Calculated properties

At the r2SCAN meta-GGA level, KNbS2 (space group P21/m) shows an enthalpy of formation of -1.34 eV per atom. According to r²SCANh, tetragonal HgAg$_{2}$SiTe$_{4}$ (space group I-42m, tetragonal) has an enthalpy of formation of -0.17 eV per atom. At the HSE06 hybrid DFT level, triclinic GdB$_{3}$O$_{6}$ (gadolinium metaborate) (space group P-1, triclinic) shows an enthalpy of formation of -2.81 eV per atom. According to r2SCAN meta-GGA, trigonal ScMg$_{2}$KS$_{4}$ (space group P-3m1, trigonal) has an enthalpy of formation of -1.82 eV per atom. According to r2SCAN meta-GGA, orthorhombic NiNa$_{5}$O$_{4}$ (space group Pbca, orthorhombic) has an enthalpy of formation of -1.33 eV per atom. At the DFT (PBEsol) level, rutile HfO2 (space group P42/mnm) shows an enthalpy of formation of -3.51 eV per atom. As measured, HfO2 (phase not stated) has a formation enthalpy of -1118 kJ/mol. At the r2SCAN meta-GGA level, cubic PbNiTh (space group F-43m, cubic) shows an enthalpy of formation of -0.57 eV per atom. According to r²SCAN+rVV10, tetragonal ZnCu$_{3}$Po$_{4}$ (space group I-42m, tetragonal) has an enthalpy of formation of 0.09 eV per atom. According to r2SCAN meta-GGA, rhombohedral AlInO$_{2}$ (space group R-3m, rhombohedral) has an enthalpy of formation of -2.39 eV per atom. According to r²SCAN+rVV10, CdIn2SiAs4 (space group I-42m) has an enthalpy of formation of -0.27 eV per atom. At the r2SCAN meta-GGA level, triclinic WBi$_{3}$Sr$_{3}$NaO$_{12}$ (space group P1, triclinic) shows an enthalpy of formation of -2.12 eV per atom. At the r2SCAN meta-GGA level, cubic In$_{2}$TlS$_{4}$ (space group Fd-3m, cubic) shows an enthalpy of formation of -0.60 eV per atom. At the r²SCAN+U level, tetragonal Nb$_{2}$TiO$_{3}$ (space group P4/mmm, tetragonal) shows an enthalpy of formation of -2.40 eV per atom. At the r²SCAN+rVV10 level, orthorhombic RbSi$_{3}$As$_{3}$ (space group Pmn2$_{1}$, orthorhombic) shows an enthalpy of formation of -0.30 eV per atom. According to r2SCAN meta-GGA, GaSiCN (space group P3m1) (no spin) has an enthalpy of formation of -0.47 eV per atom. According to r2SCAN meta-GGA, cubic In$_{7}$Cu$_{3}$ (space group Im-3m, cubic) has an enthalpy of formation of -0.01 eV per atom.